1. amorphous InGaZnO_x (In/Ga/Zn molar ratio 1/3/6), Zn atom (bonded to 4 O at 1.86 to 2.21 Å), undefected host, quenched structure no. 7: r²SCAN (remark: such values missed their lab check; a learned potential made the glass) ⁶⁷Zn quadrupole coupling C_Q (eQV_zz/h) 33.2 MHz, electric field gradient asymmetry parameter 0.72
2. amorphous indium zinc oxide with an atomic In:Zn ratio of 2:1, Zn atom (bonded to 4 O; 3.92 Å from the defect) at an O vacancy (charge +2; the missing O was bonded to 4 In and 1 Zn; nearest metals In at 2.3 Å, In at 2.3 Å, Zn at 2.4 Å, In at 2.4 Å and In at 2.5 Å): LAK on r²SCAN geometries (remark: such values missed their lab check; a learned potential made the glass; the sign means little, as η is near 1) ⁶⁷Zn quadrupole coupling C_Q (eQV_zz/h) -18.8 MHz
3. amorphous gallium zinc oxide with an atomic Ga:Zn ratio of 1:2, Zn atom (bonded to 4 O; 3.94 Å from the defect) at interstitial H (charge -1; as H on metal; nearest metals Zn at 1.7 Å, Zn at 1.8 Å, Zn at 1.9 Å, Zn at 2.6 Å and Zn at 3.3 Å): LAK on r²SCAN geometries (remark: such values missed their lab check; a learned potential made the glass; usually not the lowest form at this charge) ⁶⁷Zn quadrupole coupling C_Q (eQV_zz/h) 27.0 MHz
4. amorphous InGaZnO_x (In/Ga/Zn molar ratio 1/1/2), Zn atom (bonded to 4 O at 1.91 to 2.13 Å), undefected host, quenched structure no. 8: r²SCAN (remark: such values missed their lab check; a learned potential made the glass) ⁶⁷Zn quadrupole coupling C_Q (eQV_zz/h) 25.1 MHz, electric field gradient asymmetry parameter 0.13
5. amorphous gallium zinc oxide with an atomic Ga:Zn ratio of 5:1, Zn atom (bonded to 5 O; 3.14 Å from the defect) at an O vacancy (charge +2; the missing O was bonded to 3 Ga; nearest metals Ga at 2.2 Å, Ga at 2.5 Å, Ga at 2.6 Å, Ga at 3.1 Å and Zn at 3.1 Å): HSE06 on r²SCAN geometries (remark: such values missed their lab check; a learned potential made the glass) ⁶⁷Zn quadrupole coupling C_Q (eQV_zz/h) 9.4 MHz
6. amorphous gallium zinc oxide with an atomic Ga:Zn ratio of 1:1, Zn atom (bonded to 4 O; 2.69 Å from the defect) at interstitial H (charge -1; as a hydroxyl; nearest metals Zn at 2.4 Å, Zn at 2.5 Å, Ga at 2.6 Å, Ga at 2.7 Å and Zn at 2.7 Å): HSE06 on r²SCAN geometries (remark: such values missed their lab check; a learned potential made the glass; metals trap two of the electrons; includes a lasting rearrangement of the glass; the sign means little, as η is near 1) ⁶⁷Zn quadrupole coupling C_Q (eQV_zz/h) 20.4 MHz
7. amorphous indium zinc oxide with an atomic In:Zn ratio of 1:5, Zn atom (bonded to 4 O at 1.94 to 1.99 Å), undefected host, quenched structure no. 4: r²SCAN (remark: such values missed their lab check; a learned potential made the glass) ⁶⁷Zn quadrupole coupling C_Q (eQV_zz/h) 8.4 MHz, electric field gradient asymmetry parameter 0.84
8. amorphous indium zinc oxide with an atomic In:Zn ratio of 1:1, Zn atom (bonded to 5 O; to 4 O without the defect; 3.12 Å from the defect) at an O vacancy with one H 4.6 Å away (charge -1; as H on metal; the missing O was bonded to 3 In and 1 Zn; the metals nearest to the vacant site are In at 1.7 Å, In at 2.3 Å, In at 2.5 Å, In at 2.5 Å and Zn at 3.5 Å): LAK on r²SCAN geometries (remark: such values missed their lab check; a learned potential made the glass; it may ionize in a larger cell; metals trap two of the electrons, and in HSE06 such forms are almost never as stable as charge +1) ⁶⁷Zn quadrupole coupling C_Q (eQV_zz/h) -18.8 MHz